Simulation summary

r2SCAN+rVV10 predicts that (Y,Ce):Hf₀.₅Zr₀.₅O₂, tetragonal P42/nmc, 6.25% Y plus 3.12% Ce cation-site substitution with compensating vacancies on 1.56% of O sites (fully relaxed Zr₁₅Hf₁₄Y₂CeO₆₃ supercell, one special quasi-random structure) (remark: not checked against measurements) has a Hill bulk modulus of 195 GPa and a Hill shear modulus of 57 GPa.
LAK on r2SCAN geometries gives an In atom (neighbours O at 2.09, 2.14, 2.14, 2.14, 2.27 and 2.59 Å; nearest metal In at 3.03 Å; 3.8 Å from the defect) at an O vacancy (charge +1; the missing O was bonded to 1 In, 1 Ga and 2 Zn; nearest metals Zn at 1.8 Å, Zn at 2.1 Å, In at 2.1 Å, Ga at 2.4 Å and Zn at 3.5 Å) in amorphous oxide with a metal composition of In:Ga:Zn = 1:1:2 (remark: not checked against measurements; a learned potential made the glass; it may ionize in a larger cell; the isotropic part lacks core polarization; this form is never the stable one in HSE06) an isotropic ¹¹⁵In hyperfine coupling of 70.0 MHz, a principal ¹¹⁵In hyperfine value (smallest in size) of 69.0 MHz, a principal ¹¹⁵In hyperfine value (middle in size) of 70.0 MHz and a principal ¹¹⁵In hyperfine value (largest in size) of 71.0 MHz.
HSE06 hybrid DFT predicts that the Cu_Hf defect in HfZrO₄ (P2₁) (ordered alloy) has a distance from the Cu atom to its nearest neighbour, O (charge -2) of 1.98 Å, a displacement of the Cu atom from the lattice site (charge -2) of 0.27 Å, a distance from the Cu atom to its nearest neighbour, O (charge -3) of 1.91 Å and a displacement of the Cu atom from the lattice site (charge -3) of 0.92 Å.
r2SCAN+rVV10 gives monoclinic (P21/c) HfO2 with Ni on 3.12% of the cation sites and compensating vacancies on 1.56% of the O sites (stress-free, one quasi-random Hf31NiO63 cell) (remark: not checked against measurements) a Hill bulk modulus of 195 GPa and a Hill shear modulus of 99 GPa.
optB88-vdW//rev-vdW-DF2 predicts that CH₃OH* → CH₃O* + H* on the Al-terminated Al₃Ti(110) surface (remark: not checked against measurements) has a reaction energy (each species adsorbed separately) of -0.97 eV.
DFT (PBEsol) gives the band of the O-H stretch of hydrogen-bonded OH2 bonded to Al (the 4th highest in wavenumber of 6 such; one mode per cell) on AlN(0001) covered by 3/4 ML OH + 1/4 ML H₂O at Al atop sites (1.0 nm² per periodic cell) (remark: the slab has an unscreened polarization field) a harmonic wavenumber of 2386 cm-1.
scalar-relativistic r2SCAN predicts that an isolated pair of neutral Be and Lu atoms (lowest electronic state found, the interaction energy over the bare nuclei's repulsion) (remark: not checked against measurements) has a screening function (0.45 Å apart) of 0.0689, a screening function (0.5 Å apart) of 0.0557, a screening function (0.6 Å apart) of 0.0377, a screening function (0.7 Å apart) of 0.0265, a screening function (0.8 Å apart) of 0.0188 and a screening function (0.9 Å apart) of 0.0133.
ωB97M-V//PBE0-D3(BJ) predicts that the gas-phase reaction SnH3(NEtMe) → SnH2 + HNEtMe (remark: not checked against measurements) has an activation enthalpy at 298 K (one step) of 188.8 kJ/mol, a Gibbs energy of activation at 298 K and 1 bar (one step) of 188 kJ/mol, a Gibbs energy of activation at 500 K and 1 bar (one step) of 189 kJ/mol and a Gibbs energy of activation at 700 K and 1 bar (one step) of 189 kJ/mol.